Simulation summary

Ge1 Si1 (#166), Mg dopant on a Ge site, 1/14 substitution by r²SCAN → ΔE_sub 1.87 eV
Al1 Ga1 O3 (#148), Si dopant on a Ga site, 1/8 substitution by MACE-MPA-0 (machine-learned potential) → ΔE_sub -1.13 eV
GeSnSTe (R3m), P substituting for S, 1 in 7 by MACE-MPA-0 (machine-learned potential) → ΔE_sub 0.88 eV
SnGe3Si8 (P3m1), P substituting for Si (site 5 of 8), 1 in 24 by PBEsol → ΔE_sub 0.27 eV
Ba3 O16 P4 Sr3 (#12), Cl dopant on an O site (site 1 of 6), 1/16 substitution by PBEsol → ΔE_sub 4.60 eV
Sn2Ge3Si3 (P3m1), Ga substituting for Si (site 3 of 3), 1 in 12 by rSCAN (remark: doubtful: it includes the strain energy of another functional's geometry) → ΔE_sub -0.31 eV
As2 Ga2 In1 P1 (#156), Si dopant on a Ga site (next to 1 As and 3 P), 1/8 substitution by PET-OMat-S (machine-learned potential) → ΔE_sub 1.09 eV
Al1 Ga1 Ti1 (#119), Sn dopant on an Al site (next to 8 Al and 4 Ti), 1/8 substitution by TPSS (remark: doubtful: it includes the strain energy of another functional's geometry) → ΔE_sub 0.99 eV
GaSe, Zn substituting for Ga in a sheet, 1 in 18 by MACE-MPA-0+D3(BJ) (machine-learned potential) → ΔE_sub 0.39 eV
Sr3Sn2O7 (Cmcm), Nb substituting for Sn, 1 in 4 by PBEsol → ΔE_sub -2.60 eV
Cs3 F4 Rb1 (#221), Ba dopant on a Rb site, 1/4 substitution by optB88-vdW (remark: doubtful: it includes the strain energy of another functional's geometry) → ΔE_sub 0.60 eV
Mo4 S5 Se3 (#156), Ta dopant on a Mo site (site 3 of 4), 1/12 substitution by LDA (remark: doubtful: it includes the strain energy of another functional's geometry) → ΔE_sub -0.63 eV
C11b Cr₂Al, Si dopant on an Al site, 1/9 substitution by PBEsol (remark: doubtful: it includes the strain energy of another functional's geometry) → ΔE_sub -0.57 eV
Al2 As5 In3 (#160), Hg dopant on an In site (site 2 of 3), 1/12 substitution by r²SCAN → ΔE_sub 1.44 eV
C3 Ge2 Si3 Sn2 (#156), P dopant on a Sn site (3-fold site), 1/6 substitution by PET-OMat-S (machine-learned potential) → ΔE_sub 0.71 eV
Ba2 O9 Sn3 Sr1 (#164), N dopant on an O site (4-fold site), 1/18 substitution by BLYP (remark: doubtful: it includes the strain energy of another functional's geometry) → ΔE_sub 4.61 eV
Ge1 O4 Ti1 (#30), Bi dopant on a Ti site, 1/4 substitution by LDA → ΔE_sub 8.58 eV
FeAl (Pm-3m), Zn substituting for Al, 1 in 16 by PBEsol (remark: doubtful: it includes the strain energy of another functional's geometry) → ΔE_sub 1.18 eV
Cu1 Li2 P1 (#194), Pb dopant on a Li site, 1/16 substitution by PBEsol (remark: doubtful: it includes the strain energy of another functional's geometry) → ΔE_sub 2.90 eV
Cd3Hg3Se2Te4 (P1), Cl substituting for Se (site 1 of 2), 1 in 4 by r²SCAN → ΔE_sub 0.17 eV
Mo1 P3 Ta1 W1 (#156), C dopant on a P site (next to 3 Ta and 3 W), 1/12 substitution by r2SCAN+D3(BJ)+SOC (remark: doubtful: it includes the strain energy of another functional's geometry) → ΔE_sub 1.83 eV
CuPt-ordered GaAlAs2 (R3m), Sn substituting for As (next to 1 Al and 3 Ga), 1 in 14 by PBEsol → ΔE_sub 1.75 eV
chalcopyrite BeSnAs2 (I-42d), Si substituting for Sn, 1 in 8 by PBEsol → ΔE_sub 0.04 eV
Al2 Ga1 In1 O6 (#164), Sn dopant on an Al site, 1/8 substitution by PBEsol → ΔE_sub 5.85 eV